Crystal  Case  Theory  Remark  Result
a parallel bilayer of InSe in AbbA AbbA stacking  at +4% biaxial strain, sites lettered from the bottom, anions in capitals  optB86b-vdW  not checked against measurements; sensitive to the choice of valence shells  energy relative to AbbA BccB stacking 117.13 meV per unit cell; interlayer spacing between the facing atomic planes 3.780 Å
parallel bilayer of GaSe in AbbA AbbA stacking  stacking listed bottom to top, anions in uppercase  r2SCAN+rVV10  not checked against measurements  energy relative to AbbA BccB stacking 66.40 meV per unit cell; interlayer spacing between the facing atomic planes 3.963 Å
parallel bilayer of GaSe-type AlTe on InSe with its upper layer shifted 5/12 of the cell's long diagonal from AbbA AbbA stacking  sites lettered from the bottom, anions in capitals, strained to a common lattice, AbbA BccB is at 1/3  r2SCAN+rVV10  not checked against measurements  energy relative to AbbA BccB stacking 10.12 meV per unit cell; interlayer spacing between the facing atomic planes 3.424 Å; electrostatic potential step (vacuum above minus below) 97.9 mV
bilayer of GaSe-type In2SSe (S-In-In-Se from the bottom) on InSe in AbbA CaaC stacking  site order bottom to top, uppercase = anion, coherently strained layers  HSE06-D3(BJ) on r2SCAN+rVV10 geometries  not checked against measurements; sensitive to the layer spacing, which this method didn't relax  energy relative to AbbA BccB stacking 0.67 meV per unit cell
parallel bilayer of GaS in AbbA AbbA stacking  stacking listed bottom to top, anions in uppercase  r2SCAN+rVV10  not checked against measurements  energy relative to AbbA BccB stacking 63.04 meV per unit cell; interlayer spacing between the facing atomic planes 3.817 Å